First-principles data

Compound  Space group  System  Method  Remark  Result
amorphous SiC:H with a hydrogen content of 42 at.% (simulation cell Si40C44H60)  -  one Kr atom, in the limiting constriction of one cell, whose centre lies 1.64 Å from the nearest atom of the undistorted network, shortest contact 2.08 Å for Kr···H  rev-vdW-DF2 on r²SCAN+rVV10 geometries  not checked against measurements; the glass is a bond-switching model  permeation barrier (highest point on the lowest-barrier path through the glass, relative to the free gas) 2.00 eV; migration barrier from the lowest-energy site to the highest saddle point on the most favorable path through the glass 1.72 eV
diamond cubic elemental silicon  Fd-3m, no. 227  Fe interstitial defect complexed with substitutional Al (Fe_{i}–Al_{Si}), charge +1, spin 2, about Cs symmetry, nucleus: Si with 3 Si at 2.35 to 2.36 Å, 1 Al at 2.46 Å and 1 Fe at 2.80 Å, 2.8 Å from the atom with the most spin  r²SCAN on HSE06 geometries  -  N↑ − N↓ in the atom's Voronoi cell 0.029 electrons
low-density a-InGaZnO4 model with ρ = 4.75 g·cm⁻³  -  Zn atom (bonded to 4 O; 3.20 Å from the defect) at an O vacancy holding one H (charge -1; as H on metal; the missing O was bonded to 1 In and 3 Zn; nearest metals Zn at 1.7 Å, In at 2.0 Å, Zn at 2.3 Å, Zn at 3.1 Å and Zn at 3.2 Å)  HSE06 on r²SCAN geometries  such values missed their lab check; a learned potential made the glass; it may ionize in a larger cell; metals trap two of the electrons, and in HSE06 such forms are almost never as stable as charge +1  C_Q (e²qQ/h) of ⁶⁷Zn 14.0 MHz
SiI2N(CH3)2* → SiIN(CH3)2* + I* on the Si-terminated (10-11) surface of hexagonal MoSi2  -  -  optB88-vdW//rev-vdW-DF2  not checked against measurements; the surface itself rearranges  ΔE_rxn (species adsorbed separately) -0.84 eV
β-Si3N4(0001) surface with 6.0 NH2/nm² and 6.0 NH/nm²  -  reaction N-H* + SiH2(NEt2)2 → N-SiH2(NEt2)* + HNEt2 (first ligand exchange), 1.50 nm² simulation cell  HSE06-D3(BJ)//r²SCAN+rVV10  r2SCAN+rVV10 missed its lab check on barriers  activation energy from the adsorbed state 1.16 eV; apparent barrier referenced to separated reactants 0.44 eV; Eb,rev referenced to the adsorbed products 1.38 eV; energetic span of the reaction path, desorption included (largest rise from any state to a later one) 1.16 eV
BH3/Ir(111) adsorption system  -  -  detailed balance with unit sticking on rev-vdW-DF2  this method missed its lab check on binding energies  log10 k_des(200 °C) in s⁻¹ -13.2; log10 k_des(300 °C) in s⁻¹ -8.0; log10 k_des(400 °C) in s⁻¹ -4.4
gas-phase dissociative electron attachment e⁻ + SiMe2(OSiMe3) → SiMe(OSiMe3)⁻ + CH3  -  -  ωB97M-V//ωB97X-D3(BJ)  not checked against measurements  thermochemical threshold at 0 K 2.09 eV
hydroxyl-terminated wurtzite ZnO(0001) with bridging OH at a surface density of 5.6 nm⁻²  -  surface O atom (bonded to H and 2 Zn; donating an H bond to O; 0.1 Å above the adsorbate-free surface's top heavy atom) beside intact adsorbed MeOH, adsorbed at an areal density of 0.92/nm²  r²SCAN+rVV10  the slab has an unscreened polarization field; a bond of the surface opens  d_O-H 0.97 Å; d_O-Zn 2.04 Å; H···A contact length of the donated hydrogen bond (A = O) 2.14 Å
single gas-phase pair of neutral Sn and Pb atoms  -  different orbitals for different spins, lowest state found  scalar-relativistic r²SCAN  -  S² expectation value at an internuclear distance of 0.4 Å 2.01; S² expectation value at an internuclear distance of 0.45 Å 2.01; S² expectation value at an internuclear distance of 0.5 Å 1.00; S² expectation value at an internuclear distance of 0.6 Å 6.01; S² expectation value at an internuclear distance of 0.7 Å 2.01; S² expectation value at an internuclear distance of 0.8 Å 2.01
isolated Ne atom on suspended monolayer h-BN with one N monovacancy  -  the relaxed defect's two sides differ, and one is called the upper, in its physisorption well on the upper side  r²SCAN+rVV10  -  total spin magnetic moment 1 Bohr magnetons
β-gallia  -  interstitial O complexed with interstitial O (O_{i}–O_{i}), charge +1, spin 1/2, about C1 symmetry, nucleus: Ga with 6 O at 1.91 to 2.04 Å, 2.02 Å from the atom with the most spin  PBEsol on HSE06 geometries  this charge is never the stable one; the isotropic part lacks core polarization  isotropic hyperfine parameter a(⁶⁹Ga) -44.5 MHz; Ga-69 dipolar hyperfine constant A_dip (A∥ = A_iso + 2A_dip) 2.21 MHz
Y-doped ferroelectric orthorhombic ZrO2 (Pca2_1, 12.5% of cation sites) with charge-compensating vacancies on 3.12% of the O sites and the dopants successively filling adjacent cation planes perpendicular to the a axis  -  0 GPa, relaxed Zr28Y4O62 supercell, single domain, 1-axis on the long axis, 3-axis on the polarization vector as defined from cubic fluorite  r²SCAN+rVV10  not checked against measurements; the polar phase is strongly distorted  d33 -1.7 pm/V; d31 1.9 pm/V; d32 -2.3 pm/V; d15 3.3 pm/V; d24 21.0 pm/V; effective d33,f of a film clamped by its substrate, along c -1.95 pm/V
amorphous In-Ga-Zn-O (In:Ga:Zn = 2:2:1)  -  O atom (neighbours Ga at 1.86 Å (which has 5 O), Ga at 1.88 Å (4 O), Zn at 2.13 Å (5 O)), melt-quench model no. 2, without defects, 1 eV smearing, energy calibration from the experimental ZnO peak position  r²SCAN with half a core hole  not checked against measurements; a learned potential made the glass  O K-edge absorption cross section at the 1st of 3 peaks 1.28 Mb; maximum cross-section σ_max of O K-edge absorption peak 2 of 3 1.17 Mb; O K-edge XANES intensity at the top of peak 3 of 3 (as a cross section) 0.47 Mb
gas-phase ion-pair formation e⁻ + InMe2(iBu) → InMe2⁻ + iBu⁺ (rearranged) + e⁻  -  -  B2GP-PLYP-D3(BJ)//ωB97X-D3(BJ)  not checked against measurements  thermochemical threshold at 0 K 7.78 eV
amorphous In-Ga mixed oxide with a molar In-to-Ga ratio of 1:1  -  In atom (neighbours O at 2.04, 2.07, 2.09 and 2.10 Å; nearest metal Ga at 3.17 Å; 2.56 Å from the defect) at an O vacancy (charge +1; the missing O was bonded to 3 In and 1 Ga; nearest metals In at 1.9 Å, In at 2.1 Å, Ga at 2.4 Å, In at 2.6 Å and In at 3.8 Å)  HSE06 on r²SCAN geometries  not checked against measurements; a learned potential made the glass; this method's Ga and In couplings were 30 to 70% too small in two measured radicals; the isotropic part lacks core polarization; this form is never the stable one in HSE06  ¹¹⁵In isotropic hyperfine coupling constant 89.0 MHz; ¹¹⁵In HFCC (smallest-magnitude principal component) 83.0 MHz; principal value of A(¹¹⁵In) with the second-largest magnitude 84.0 MHz; principal ¹¹⁵In hyperfine coupling constant of greatest magnitude 100 MHz
SiO2(101) (α-cristobalite) with 4.9 F nm⁻²  -  ligand transfer F* + AlCl2(CH3) → Cl* + AlFCl(CH3), which hands Cl to a top Si atom (originally bonded to 3 O and 1 F), in-plane supercell area: 1.63 nm2  ωB97M-V//r²SCAN+rVV10 with a CCSD(T) cluster correction  not checked against measurements  E_ads before reaction (negative = bound) -0.64 eV; energy of reaction between the separated reactants and the separated products 0.29 eV; energy of reaction from the isolated reactants to the adsorbed products, without desorption 0.06 eV; desorption energy (E_des) of the gas-phase product 0.24 eV
NiCp adsorbed on Al/Ni-terminated NiAl(110) precovered with 0.6 Ni(Cp) per nm²  -  periodic surface cell of 1.64 square nanometres  RPBE//rev-vdW-DF2  the same calculation in rev-vdW-DF2 missed its lab check on clean surfaces; the clean surface's cell may differ in width  E_ads − E_ads(clean surface), positive if weaker 0.07 eV
decomposition of chemisorbed or physisorbed CH3CHCH to surface-bound CH3CCH and H on Al/Rh-terminated RhAl(110)  -  -  rev-vdW-DF2  this method missed its lab check  barrier height from the adsorbed reactant to the transition state 0.65 eV
sinoite (disilicon dinitride oxide)  -  H interstitial defect complexed with P on the Si site (H_{i}–P_{Si}), charge +1, spin 1/2, about C1 symmetry, nucleus: O with 1 P at 1.55 Å and 1 Si at 1.68 Å, 2.4 Å from the atom with the most spin  PBEsol on HSE06 geometries  this charge is never the stable one  isotropic ¹⁷O hyperfine constant A_iso -15.7 MHz; uniaxial hyperfine constant b of the oxygen-17 nucleus (A∥ = a + 2b) -4.12 MHz; e²qQ/h for ¹⁷O -7.26 MHz; N↑ − N↓ in the atom's Voronoi cell 0.026 electrons
bare (110)-oriented molybdenum surface  -  O atom (bonded to C, and to Mo of the surface) of intact adsorbed benzaldehyde, adsorbed at an areal density of 0.89/nm²  PBEsol ΔSCF on r²SCAN+rVV10 geometries  its lab check passed, but had no case like this  Fermi-referenced O 1s XPS binding energy calibrated to a single measured peak 531.09 eV
gaseous AlHEt2  -  name: diethylhydridoaluminium  r²SCAN-D4//ωB97X-D3(BJ)  not checked against measurements; the ion is at best metastable  adiabatic electron affinity EA_ad 0.28 eV; VDE of the anion 0.94 eV
reaction TiF4* + SiI3* → TiF3* + SiFI3* on Si-terminated C49-TiSi2(021) (axes a < c < b)  -  -  rev-vdW-DF2  further bonds break past the saddle  Ti–F distance in the transition state, breaking bond 1.87 Å; length of the forming F-Si bond in the transition state 2.20 Å; magnitude of the TS imaginary frequency with the slab atoms held fixed 125 cm⁻¹; net Bader charge of the adsorbate at the transition state -0.51 e; ZPE correction to the forward barrier -0.01 eV
alpha-gallium mononitride  -  Pb on the Ga site (PbGa), overall spin moment 1 μB when the defect charge is 0, 0 μB when it is -1  HSE06  such barriers missed their lab check, and real ones can be far lower  classical e⁻ capture barrier (CCD curve crossing, q_initial = 0) 0.11 eV; Marcus-theory energy barrier to electron capture, initial charge 0 0.11 eV; Marcus barrier height for hole trapping at the defect with charge -1 2.46 eV
titanium(III) nitride (TiN)  Fm-3m, no. 225  relaxed [111] tensile loading at a fixed hydrostatic pressure of −2 GPa, stress and strain measured from equilibrium at that pressure  r2SCAN  -  minimum acoustic wave modulus ρv_min² (10% strain in tension) 110.0 GPa; minimum acoustic wave modulus ρv_min² (12.5% strain in tension) 82.0 GPa